First-principles data

r²SCAN+U fit to orders predicts that Ni4MnO5 (space group R-3m) (transition: Néel) has a magnon bandwidth W from a fit to the energies of magnetic configurations of 120 meV.

HSE06 predicts that rhombohedral BiIrF6 (space group No. 166) has a theoretical energy band gap of 2.97 eV.

the RPA on formation and cohesion (on PBEsol's orbitals) predicts that cubic Pd2CuSn (space group No. 225) (remark: from white Sn) has a formation energy E_f at the RPA level of -0.49 eV/atom.

r2SCAN gives hexagonal TmCo3B2 (space group No. 191) (remark: 4f moments left out) a largest atomic magnetic moment of 0.58 μ_B, a saturation magnetization of 0.05 T, a magnitude of the spin polarisation P at the Fermi energy of 7 % and a magnetic energy difference ΔE = E_other − EFM (lowest-energy other order) of -8 meV per magnetic atom.

r²SCAN+rVV10 gives hexagonal RbMgP (space group No. 194) a magnetic moment per atom of 0.00 μB/atom.

HSE06 gives TlIn5S8 (space group C2/m) a theoretical minimum direct band gap of 2.67 eV.

r2SCAN predicts that hexagonal IrZn (space group No. 194) has a cell volume per atom of 13.9 Å3/atom.

r²SCAN+U gives monoclinic Ba4Fe2O7 (space group No. 12) a magnetic moment per atom of 0.00 μB/atom.

r2SCAN gives tetragonal ScTa4N5 (space group No. 87) a formation energy per atom of -1.32 eV/atom.

PBE predicts that tetragonal La5SbSe4 (space group No. 139) (element: F) has a mean binding energy of fluorine atoms occupying interstitial voids of 4.76 eV/atom, a relative volume change on filling with fluorine of 8.6 %, a fluorine atoms accommodated per host formula unit of 4, an energy above the convex hull of competing phases when fully loaded with fluorine of 74 meV per atom and an average binding energy per inserted F atom of 4.76 eV.

r2SCAN predicts that tetragonal TlTiF4 (space group No. 123) has a largest atomic magnetic moment of 0.68 μ_B, a saturation magnetization of 0.00 T and a magnetic energy difference ΔE = E_other − EFM (lowest-energy other order) of -32 meV per magnetic atom.

optB86b-vdW predicts that Pt2Te3 (space group P21/m) has a magnetic moment per atom of 0.00 μB/atom.

r2SCAN predicts that hexagonal Li2CuAs (space group No. 194) has a formation energy per atom of -0.48 eV/atom.

r2SCAN predicts that orthorhombic Hf2Co3Si4 (space group No. 64) has a density of 9.15 g/cm3, an energy above the lowest-energy combination of other phases of 4 meV per atom, a cohesive energy of 5.76 eV/atom and an electronic DOS g(EF) of 0.45 per eV per atom.

Measurements on Tl4SnS4 (P21/c) find a density of 6.9 g/cm³. r2SCAN gives tetragonal Tl4SnS4 (space group No. 114) a density of 6.25 g/cm3, an energy above the lowest-energy combination of other phases of 22 meV per atom and a cohesive energy of 3.09 eV/atom.

PBE predicts that tetragonal CaMg2NiO4 (space group No. 123) has a density of 4.08 g/cm3, an energy above the lowest-energy combination of other phases of 173 meV per atom and a cohesive energy of 4.89 eV/atom.

Experimentally, CoSe (P63/mmc) has a density of 7.65 g/cm³ (288 to 298 K). PBEsol gives hexagonal CoSe (space group No. 194) a density of 8.23 g/cm3 and an electronic DOS g(EF) of 0.90 per eV per atom.

r2SCAN gives tetragonal CaCu2O2 (space group No. 141) a cell volume per atom of 13.1 Å3/atom.

RPBE against the same mixture gives cubic Ho4OsZn3 (space group No. 229) (compare: mixture) an E_RPBE(compound) − E_RPBE(competing-phase mixture) of 42 meV per atom.

PBE gives Lu2Ni7 (space group R-3m) a formation energy per atom of -0.40 eV/atom.

r²SCAN+rVV10 predicts that trigonal Ga2HfCl6 (space group No. 162) has a magnetic moment per atom of 0.00 μB/atom.

r2SCAN gives a (103) slab of tetragonal ScPd2Si2 (space group No. 139) a work function φ of 4.35 eV.

r2SCAN predicts that BaNiIn2 (space group Cmcm) has a bulk modulus B0 of 47 GPa.

r²SCAN+rVV10 gives monoclinic Ca7N (space group No. 12) a largest atomic magnetic moment of 0.03 μ_B, a saturation magnetization of 0.02 T and a magnitude of the spin polarisation P at the Fermi energy of 9 %.